Computed values

## Ca$_{3}$Pt$_{2}$Ni$_{7}$ in #166, neutral Ni on the Pt site, relative to the pure elements, supercell of 36 atoms
PET-OMat-S (machine-learned potential) results
formation energy E$_{f}$: 0.6 eV

## Zr$_{3}$Pd$_{3}$Zn$_{2}$Al in #38, neutral Pd self-interstitial, relative to the pure elements, supercell of 27 atoms
hybrid DFT (HSE06) results
remark: doubtful: it includes the strain energy of another functional's geometry
formation energy E$_{f}$: 0.9 eV

## BaRhBiO$_{6}$ in #149, neutral O monovacancy, relative to the pure elements, supercell of 27 atoms
r2SCAN+rVV10 results
formation energy E$_{f}$: 1.6 eV

## Mg$_{2}$Zn$_{4}$SeTe$_{5}$ in #156, neutral Zn on the Mg site (site 1 of 2), relative to the pure elements, supercell of 36 atoms
hybrid DFT (HSE06) results
remark: doubtful: it includes the strain energy of another functional's geometry
formation energy E$_{f}$: 0.8 eV

## GaGeSb in R-3m, neutral Ga-on-Sb antisite, 24-atom cell, from the pure elements
PET-OMat-S (machine-learned potential) results
formation energy E$_{f}$: 0.9 eV

## HfPdNiAl in #187, neutral Ni on the Hf site (14-fold site), relative to the pure elements, supercell of 32 atoms
PET-OMat-S (machine-learned potential) results
formation energy E$_{f}$: 2.3 eV

## K$_{2}$Y$_{4}$Cu$_{4}$Se$_{9}$ in #12, neutral Cu self-interstitial, relative to the pure elements, supercell of 38 atoms
DFT (LDA) results
remark: doubtful: it includes the strain energy of another functional's geometry
formation energy E$_{f}$: 1.1 eV

## Co$_{4}$InSe$_{8}$ in #216, neutral Co monovacancy, relative to the pure elements, supercell of 26 atoms
PET-OMat-S (machine-learned potential) results
formation energy E$_{f}$: 2.1 eV

## ScInGaN$_{3}$ in #156, neutral Ga monovacancy (site 1 of 2), relative to the pure elements, supercell of 36 atoms
SevenNet-0+D3(BJ) (machine-learned potential) results
formation energy E$_{f}$: 7.0 eV

## Ca$_{3}$Sn in #194, neutral Sn monovacancy, 24-atom host supercell, Sn-rich regime
PET-OMat-S (machine-learned potential) results
formation energy E$_{f}$: 3.4 eV

## V$_{2}$CuAl in #123, neutral Cu on the vanadium site, relative to the pure elements, supercell of 32 atoms
hybrid DFT (HSE06) results
remark: doubtful: it includes the strain energy of another functional's geometry
formation energy E$_{f}$: 0.7 eV

## Ta$_{5}$GaSi$_{2}$ in #140, neutral Si on the Ga site, relative to the pure elements, supercell of 32 atoms
hybrid DFT (HSE06) results
remark: doubtful: it includes the strain energy of another functional's geometry
formation energy E$_{f}$: -0.7 eV

## InGa$_{5}$AlAs$_{7}$ in #160, neutral As monovacancy (site 1 of 7), relative to the pure elements, supercell of 42 atoms
GAM results
remark: doubtful: it includes the strain energy of another functional's geometry
formation energy E$_{f}$: 2.5 eV

## Pd2Ag5 in C2/m, neutral Pd-on-Ag antisite (site 1 of 3), 28-atom cell, Ag-rich
PET-MAD-S 1.6 (machine-learned potential) results
formation energy E$_{f}$: 0.3 eV

## Mg$_{3}$ZrIr$_{4}$ in #123, neutral Zr monovacancy, relative to the pure elements, supercell of 32 atoms
PET-MAD-S 1.6 (machine-learned potential) results
formation energy E$_{f}$: 6.3 eV

## Mg4Pt5Al in P4/mmm, neutral Mg-on-Al antisite, 40-atom cell, from the pure elements
BEEF-vdW results
remark: doubtful: it includes the strain energy of another functional's geometry
formation energy E$_{f}$: 0.3 eV